Simulation summary

crystal  space group  theory  V/N [Å3/atom]
TlIn3Sc4O8  Pm, monoclinic  SevenNet-l3i5+D3(BJ) (machine-learned potential)  17.3
CaMg2P2O8  P-3, trigonal  DFT-PBEsol  13.4